Simulation summary

- Mg₂ZnSe₂Te (I4̄m2): r2SCAN+SOC directionally averaged hole effective mass (harmonic mean) 0.430 m_e
- RuIn₂ (P4/mmm): MACE-MPA-0 (machine-learned potential) cell volume per atom 22 Å3/atom
- HfTiSi (P4/nmm), uniaxial strain ∥ [110]: +0.8%: LDA cell volume per atom 16 Å3/atom
- KRb₃Tl₄S₄ (P3m1): GGA-PBEsol ε_s 10
- MgZr₂Si (P4/mmm), in the unit cell of MgZr₂Ga: SG4 mean density of states in a window of roughly ±0.2 eV centred on E_F 0.901 states/eV per atom, avg. Fermi velocity v_F 3.550 10⁵ m/s
- PbCd₂SeTe₂ (Cm), uniaxial strain ∥ [010]: -0.75%: HSEsol calculated direct band gap 2.092 eV
- Zr₃In₃Al₂ (P6̄2m): GGA-PBEsol (remark: without LO-TO splitting) highest Γ-point phonon frequency 300 cm^-1
- W2IrCo (P4/mmm): r²SCAN volumetric mass density 18.47 g/cc, average nearest-neighbor distance 2.650 Å, lattice constant a 2.712 Å, lattice parameter c 7.563 Å, average distance from the Co site to its 12 nearest neighbors 2.656 Å
- calcium ferrite-type SrIn₂O₄, under biaxial strain of -1.6% in the (001) plane: GGA-PBEsol (remark: without LO-TO splitting) highest Γ-point phonon frequency 586 cm^-1
- MnNiO2 (Cmmm), at 12 GPa: HSE cell volume per atom 10 Å3/atom
- AlLaZnIn₂ (I4mm): WC cell volume per atom 23 Å3/atom
- Ca₂AlC₄ (I4/mmm): LDA cell volume per atom 13 Å3/atom